* rhombohedral UZrN2 (space group R-3m, no. 166): r²SCAN, from the Fermi surface directionally averaged Drude plasma energy 4.31 eV
* rhombohedral TbAl3 (space group R-3m, no. 166): r²SCAN, from the Fermi surface directionally averaged Drude plasma energy 4.20 eV
* tetragonal PtCu2Zn (space group P4/mmm, no. 123): r²SCAN, from the Fermi surface directionally averaged Drude plasma energy 6.64 eV
* hexagonal U2Al (space group P6/mmm, no. 191): r²SCAN, from the Fermi surface directionally averaged Drude plasma energy 4.70 eV
* rhombohedral U2GaAl3 (space group R-3m, no. 166): r²SCAN, from the Fermi surface directionally averaged Drude plasma energy 2.34 eV
* Ir3Si (space group I4/mcm): r²SCAN, from the Fermi surface directionally averaged Drude plasma energy 2.56 eV
* orthorhombic SrIr2Al5 (space group Immm, no. 71): r²SCAN, from the Fermi surface directionally averaged Drude plasma energy 4.66 eV
* Fe3Ni13 (space group Im-3m): r²SCAN, from the Fermi surface directionally averaged Drude plasma energy 6.16 eV
* hexagonal Ca2Rh12Sn7 (space group P-6, no. 174): r²SCAN, from the Fermi surface directionally averaged Drude plasma energy 1.78 eV
* Tb2FeCo3 (space group R-3m): r²SCAN, from the Fermi surface directionally averaged Drude plasma energy 3.33 eV
* Y2Ni15Cu2 (space group R-3m): r²SCAN, from the Fermi surface directionally averaged Drude plasma energy 3.12 eV
* L21 Co2HfSn: r²SCAN, from the Fermi surface directionally averaged Drude plasma energy 3.33 eV
* monoclinic PaFeAl (space group C2/m, no. 12): r²SCAN, from the Fermi surface directionally averaged Drude plasma energy 2.24 eV
* trigonal Co2Ni7 (space group P-31m, no. 162): r²SCAN, from the Fermi surface directionally averaged Drude plasma energy 6.32 eV
* orthorhombic SrNiAl4 (space group Cmcm, no. 63): r²SCAN, from the Fermi surface directionally averaged Drude plasma energy 4.81 eV
* tetragonal Zr2Ir (space group I4/mcm, no. 140): r²SCAN, from the Fermi surface directionally averaged Drude plasma energy 3.32 eV